{"compound": "layer of (001)-oriented m-HfO₂ with an amorphous SiO₂ underlayer", "system": "O atom (bonded to 3 Hf at 2.01 to 2.09 Å; 2.4 Å from the defect's centre; 3.3 Å into the monoclinic HfO2 from the interface) at an O vacancy (charge 0; 2.5 Å into the monoclinic HfO2 from the interface) in a stack", "method": "HSE06", "remark": "one small model of the interface", "IAO-derived net atomic charge q(O) in the ground state [e]": -0.72}
{"compound": "a-Al₂O₃-coated a-SiO₂", "system": "O atom (bonded to 3 Al at 1.72 to 1.91 Å; 2.6 Å from the defect's centre; 5.3 Å into the amorphous Al2O3 from the interface) at an O vacancy (charge +2; 5.2 Å into the amorphous Al2O3 from the interface) in a stack", "method": "HSE06", "remark": "one small model of the interface; includes a wider rearrangement of the stack", "IAO-derived net atomic charge q(O) in the ground state [e]": -0.90}
{"compound": "amorphous HfO2 on amorphous Al2O3", "system": "O atom (bonded to 1 Al at 1.71 Å and 1 Hf at 1.95 Å with an angle of 152°; 3.2 Å from the defect's centre; 0.4 Å into the amorphous HfO2 from the interface) at an O vacancy with added F (charge +1; 0.1 Å into the amorphous Al2O3 from the interface) in a stack", "method": "HSE06", "remark": "one small model of the interface; includes a wider rearrangement of the stack; atoms move off their sites", "IAO-derived net atomic charge q(O) in the ground state [e]": -0.84}
{"compound": "a-HfO₂-coated a-In₃GaZn₂O₈", "system": "O atom (bonded to 2 Hf at 1.94 to 1.97 Å with an angle of 118°; 2.9 Å from the defect's centre; 6.2 Å into the amorphous HfO2 from the interface) at an O vacancy (charge 0; 5.5 Å into the amorphous HfO2 from the interface) in a stack", "method": "HSE06", "remark": "one small model of the interface", "IAO-derived net atomic charge q(O) in the ground state [e]": -0.71}
{"compound": "amorphous HfO2 on monolayer WS2", "system": "O atom (bonded to 3 Hf at 2.11 to 2.18 Å; 2.3 Å from the defect's centre; 6.3 Å into the amorphous HfO2 from the other interface) at an O vacancy (charge +2; 6.2 Å into the amorphous HfO2 from the interface) in a stack", "method": "HSE06 on HSE06+D3(BJ) geometries", "remark": "one small model of the interface; includes a wider rearrangement of the stack", "IAO-derived net atomic charge q(O) in the ground state [e]": -0.81}
{"compound": "Al₂O₃ on (0001)-oriented Al₀.₂₅Ga₀.₇₅N", "system": "O atom (bonded to 4 Al at 1.83 to 1.98 Å; 2.4 Å from the defect's centre; 2.7 Å into the amorphous Al2O3 from the interface at the Ga face (0001) of Al0.25Ga0.75N) at an O vacancy with added F (charge +1; 0.8 Å into the amorphous Al2O3 from the interface at the Ga face (0001) of Al0.25Ga0.75N) in a stack", "method": "HSE06", "remark": "one small model of the interface; the glass has partly ordered", "IAO-derived net atomic charge q(O) in the ground state [e]": -0.86}
{"compound": "a-Al₂O₃-coated a-In₃GaZn₂O₈", "system": "O atom (bonded to 1 H at 0.98 Å, 2 In at 2.11 to 2.26 Å and 1 Zn at 2.18 Å; bonded to the added H; 6.2 Å into the amorphous In3GaZn2O8 from the interface) at an O vacancy with added 2 H (charge +4; 6.8 Å into the amorphous In3GaZn2O8 from the interface) in a stack", "method": "HSE06", "remark": "one small model of the interface; includes a wider rearrangement of the stack; an unsure alignment; the passivant doesn't stay bonded at the defect; the defect has rebonded away from its first site", "IAO-derived net atomic charge q(O) in the ground state [e]": -0.81}
{"compound": "a-SiO₂-coated a-InGaZnO₄", "system": "O atom (bonded to 1 H at 1.03 Å and 2 Si at 1.72 to 1.74 Å; bonded to the added H; 3.4 Å into the amorphous SiO2 from the interface) at interstitial H (charge +1; 4.1 Å into the amorphous SiO2 from the interface) in a stack", "method": "HSE06", "remark": "one small model of the interface", "IAO-derived net atomic charge q(O) in the ground state [e]": -0.77}